Calculated properties

Within r²SCAN, CaNi2Si3 in P4mm, No. 99 is found to have a heat of formation of -0.55 eV per atom.
Within r²SCAN, rock-salt KH is found to have a crystal density of 1.47 g/cm³, an energy above the convex hull of competing phases of -90 meV atom⁻¹ and an atomisation energy per atom of 1.88 eV per atom. Experimentally, it has a density of 1470 kg/m³, or 1.47 g/cm³ (298 K) and a cohesive energy of 88 kcal/mol (atomization energy per formula unit).
Within r²SCAN, Ni2Ga2O5 in C2/m, No. 12 is found to have a maximum local magnetic moment of 1.59 Bohr magnetons, a μ0M of 0.00 T and an energetic preference for ferromagnetism over the lowest-lying alternative ordering of -112 meV per magnetic atom.
Within r2SCAN+rVV10, KScO2 in R-3m is found to have a shear modulus G of 72 GPa and an elastic modulus of 177 GPa.
Within r²SCAN, Hf5Ga4Pb in Pmmn, No. 59 is found to have a heat of formation of -0.45 eV per atom.
AgPdVO4 in Fdd2, No. 43 was studied in r2SCAN+U, where its heat of formation equals -1.36 eV per atom.
Na3TiCl6 in P21/c, No. 14 was studied in r2SCAN+U, where its calculated band gap Eg equals 1.73 eV.
Within r²SCAN, HfPtBe in Pnma, No. 62 is found to have a heat of formation of -0.92 eV per atom.
Within r²SCAN, LaBe2H7 in Cm is found to have a cell volume per atom of 8.7 Å³ per atom.
SrIn4 in P21/c, No. 14 was studied in r²SCAN, where its heat of formation equals -0.35 eV per atom.
Within PBEsol+DMFT at 600 K with U = 3 eV and a fixed double counting, Ni9H in P-3m1, No. 164 (u: 3.0, double counting: fixed, kelvin: 600) is found to have a share of the density of states projected onto magnetic ions at the poorer gap edge in dynamical mean-field theory (0 if there is no gap or a wide band sets it) of 0.0 %.
Within r2SCAN+rVV10, NaLiCaCl4 in Cc is found to have a net magnetic moment μ of 0.00 Bohr magnetons per atom.